Computed values

DFT-r2SCAN gives PbCaZrTiO6 (I-4) an electron band mass of 1.04 m₀.
DFT-PBE gives ordered Mg₀.₅Zn₀.₅F₂ (P4̄2₁m, tetragonal) an electron band mass of 0.51 m₀.
DFT (LDA) predicts that Na2TaNbO6 (R3) has an electron band mass of 0.72 m₀.
DFT-PBE gives GaAl₅SbAs₅ (Pm, monoclinic) an electron band mass of 0.12 m₀.
PBE+D3(BJ) predicts that ZnCd3Se4 (I-42m) has an electron band mass of 0.14 m₀.
DFT-PBEsol gives ordered K₀.₅Rb₀.₅TaO₃ (C2/m, monoclinic) (remark: doubtful) an electron band mass of 2.65 m₀.
DFT-PBEsol gives Al4N3F3 (C2) an electron band mass of 0.35 m₀.
DFT-PBE predicts that LiInO₂ (R3̄m, rhombohedral) has an electron band mass of 0.33 m₀.
DFT-PBE gives Na₂SO₄ (V) an electron band mass of 0.53 m₀.
DFT-PBE gives In₃Al₃SbP₂As₃ (P31m, trigonal) an electron band mass of 0.08 m₀.
DFT (LDA) gives InGaO₃ (R32, rhombohedral) an electron band mass of 0.16 m₀.
GLLB-SC predicts that a 2D sheet of 2H-WTe₂ (2 layers) has an electron band mass of 0.29 m₀.
PBE+D3(BJ) gives As₂Si₃O₉ (P6₃/m, hexagonal) an electron band mass of 1.59 m₀.
DFT-PBE predicts that ordered Sn₀.₅Si₀.₅O₂ (C222₁, orthorhombic) has an electron band mass of 0.58 m₀.
rev-vdW-DF2 gives a sheet of Ge2SSe (P21/m) (2 layers) (remark: doubtful) an electron band mass of 1.49 m₀.
DFT-PBE gives ordered W₀.₅Mo₀.₅O₃ (Pm, monoclinic) (remark: doubtful) an electron band mass of 0.75 m₀.
DFT-PBEsol predicts that ordered In₀.₅Al₀.₅As₀.₂₅P₀.₅Sb₀.₂₅ (Pm, monoclinic) has an electron band mass of 0.08 m₀.
r²SCAN+D3(BJ) predicts that In₆Se₅S (Cm, monoclinic) has an electron band mass of 0.13 m₀.
DFT-PBE gives La₂LuScO₆ (P3m1, trigonal) an electron band mass of 1.33 m₀.
AM05 gives LuScTaNbO₈ (P2, monoclinic) an electron band mass of 2.88 m₀.
PBE+U gives BeZn₃S₄ (P4̄3m, cubic) an electron band mass of 0.22 m₀.
PBE+D3(BJ) gives a sheet of skippenite (Bi2Se2Te) (R-3m) (2 layers) an electron band mass of 0.09 m₀.
SCAN gives ScIn₃O₆ (Cm, monoclinic) an electron band mass of 0.27 m₀.
DFT-PBE predicts that BaPbSr₂Sn₄O₁₂ (P4/mmm, tetragonal) has an electron band mass of 0.19 m₀.
PBE+D3 predicts that a sheet of SiS2 (P21/c) (3 layers) (remark: doubtful) has an electron band mass of 0.91 m₀.
r²SCAN+D3(BJ) gives PbCdTe₂ (R3m, rhombohedral) an electron band mass of 0.29 m₀.
DFT (LDA) predicts that a 2D sheet of ScSbSe₂Te (R3m, rhombohedral) (1 layer) has an electron band mass of 0.13 m₀.
DFT (LDA) predicts that TiZrO4 (P21/c) has an electron band mass of 0.85 m₀.
DFT-PBE predicts that ordered Mg₀.₅Zn₀.₅SiO₃ (R3, rhombohedral) has an electron band mass of 0.37 m₀.
DFT (LDA) predicts that MoSeS (C2/m, monoclinic) (remark: doubtful) has an electron band mass of 0.58 m₀.
DFT-PBEsol gives ordered Mg₀.₇₅Zn₀.₂₅S (Cmmm, orthorhombic) an electron band mass of 0.27 m₀.
DFT-PBE predicts that ordered Sn₀.₇₅Ge₀.₂₅F₂ (C2, monoclinic) has an electron band mass of 0.71 m₀.